Task: estimate the MACE-MPA-0 (machine-learned potential) result for Na$_{2}$ThAs$_{2}$ (P$\bar{3}$m1).
Answer: bulk modulus 47 GPa

Task: estimate the PET-OMat-S (machine-learned potential) result for Zr4Pt2NiPd (P1) (P1 order with 67% unlike pairs).
Answer: bulk modulus 147 GPa

Q: What does GAM give for MgHgPb$_{2}$As$_{4}$ (I$\bar{4}$)?
A: The bulk modulus is 33 GPa.

Task: estimate the GGA-PBEsol result for BeCd$_{4}$Te$_{5}$ (I$\bar{4}$).
Answer: bulk modulus 45 GPa

Task: estimate the GGA-PBEsol result for Cr3FeCo4 (I4/mmm) (remark: doubtful).
Answer: bulk modulus 256 GPa

Q: What does GGA-PBEsol give for Mg$_{3}$TeSe$_{2}$ (Immm)?
A: The bulk modulus is 59 GPa.

Task: estimate the SevenNet-l3i5 (machine-learned potential) result for KBa$_{2}$O$_{6}$I (Fm$\bar{3}$m).
Answer: bulk modulus 75 GPa

Q: What does r²SCAN give for Y$_{3}$GaO (Pm$\bar{3}$m)?
A: The bulk modulus is 91 GPa.

Q: What does vdW-DF2 give for Hg$_{3}$STe$_{2}$ (Imm2)?
A: The bulk modulus is 29 GPa.

Task: estimate the GGA-PBEsol result for Ba2IrNiO6 (Fm-3m).
Answer: bulk modulus 149 GPa

Q: What does PET-OMat-S (machine-learned potential) give for Al$_{2}$Cu$_{3}$ (R$\bar{3}$m)?
A: The bulk modulus is 115 GPa.

Q: What does HSE06 give for SnGe$_{5}$N$_{8}$ (F$\bar{4}$3m) (at the lattice parameters of SnSi$_{5}$N$_{8}$)?
A: The bulk modulus is 444 GPa.